{"compound": "KYS2", "space_group": "R-3m", "system": "+2% biaxial strain in the (11-20) plane, other dimensions held", "method": "HSE06", "lowest Γ-point phonon frequency excluding acoustic modes (imaginary reported as negative) [1/cm]": 89.11}
{"compound": "barium lead tin sulfide BaPb4SnS6", "space_group": "No. 12", "method": "r²SCAN", "atomic volume [Å3/atom]": 27.5}
{"compound": "CaHfN2", "space_group": "I-42d", "method": "PBEsol", "incompressibility [GPa]": 84}
{"compound": "tungsten ruthenium silicide WRu3Si4", "space_group": "No. 146", "system": "keeping the WRu3Ge4 lattice", "method": "PBEsol", "DOS near EF (about ±0.2 eV) [states/eV per atom]": 0.653}
{"compound": "scandium indium nitride Sc2InN3", "space_group": "No. 63", "method": "HSE06", "calculated band gap [eV]": 1.75}
{"compound": "Cu2MgSiS4", "space_group": "No. 121", "method": "optB88-vdW", "harmonic average of the effective mass of holes over crystal directions [mₑ]": 0.677}
{"compound": "rubidium tantalum manganese fluoride Rb2TaMnF6", "space_group": "No. 225", "method": "PBEsol+SOC", "remark": "doubtful: a reported test of magnetic order or of stability may not show what is said of it", "net spin moment [μ_B/atom]": 0.21}
{"compound": "Sr2SbH", "space_group": "No. 129", "method": "PET-MAD-S 1.6 (machine-learned potential)", "modulus of rigidity (Hill average) [GPa]": 22.17, "Young's modulus (Voigt–Reuss–Hill average) [GPa]": 55.18, "c11 [GPa]": 69.91, "c12 [GPa]": 19.56, "c13 [GPa]": 13.99, "c33 [GPa]": 90.15}
{"compound": "Hf2SiGe", "space_group": "Amm2", "method": "HSE06", "remark": "doubtful", "average band velocity magnitude at EF [10⁵ m/s]": 5.005}
{"compound": "Nb9Fe2Ru intermetallic", "space_group": "No. 12", "system": "biaxially strained by -1% in the (001) plane", "method": "HSE06", "atomic volume [Å3/atom]": 15.9}
{"compound": "ordered Ba0.5Sr0.5WO4", "space_group": "No. 82", "method": "PBEsol", "remark": "doubtful", "electron effective mass m* [mₑ]": 1.87}
{"compound": "Ti2WNi intermetallic", "space_group": "No. 123", "method": "SevenNet-l3i5 (machine-learned potential)", "modulus of rigidity (Hill average) [GPa]": 43.97, "Young's modulus (Voigt–Reuss–Hill average) [GPa]": 121.4, "c11 [GPa]": 215.3, "c12 [GPa]": 144.9, "c13 [GPa]": 148.6, "c33 [GPa]": 209.1}